| Compound | System | Theory | Remark | Result |
|---|---|---|---|---|
| polar Pca2₁ phase of HfO₂ with 9.38 cat.% Ga and 9.38 cat.% V | stress-free, one quasi-random Hf26Ga3V3O64 cell, single domain, axis 1 the long one and 3 along the polarization as counted from fluorite | DFT-PBEsol | not checked against measurements | piezoelectric tensor component e31 -3.07 C/m²; piezoelectric tensor component e32 -1.92 C/m²; piezoelectric tensor component e15 -0.62 C/m²; piezoelectric tensor component e24 0.64 C/m² |
| wurtzite ZnO with 25% Na and 25% In on the cation sublattice | stress-free, one quasi-random Zn24Na12In12O48 cell, single domain | hybrid DFT (HSE06) | not checked against measurements | piezoelectric tensor component e31 -0.38 C/m²; piezoelectric tensor component e15 -0.40 C/m²; e31,f -1.64 C/m² |